Compound, Symmetry, System, Method, Result
ordered Ba0.5Sr0.5PtSn3, No. 38, -, HSE06 hybrid DFT, density of states within about 0.4 eV of the Fermi level 0.319 states/eV per atom; shear modulus (Hill average) 26.97 GPa; Young's modulus (Hill average) 71.66 GPa; highest zone-centre vibration of the computed cell 189.4 cm⁻¹; energy of mixing from BaPtSn3 and SrPtSn3 in the I4mm structure 0.576 meV/atom; Poisson's ratio (Hill average) 0.328
TiCoPtCu, No. 47, "substitutional Au on the Pt site, site fraction 1/8", HSE06 hybrid DFT, density of states within about 0.4 eV of the Fermi level 0.335 states/eV per atom
Pt2Au19Cu14, R-3, far pair, SOGGA, density of states within about 0.4 eV of the Fermi level 0.322 states/eV per atom
Ni3AgCu2Sn2, No. 115, "substitutional Pt on the Ag site, site fraction 1/4", r2SCAN+SOC, density of states within about 0.4 eV of the Fermi level 0.487 states/eV per atom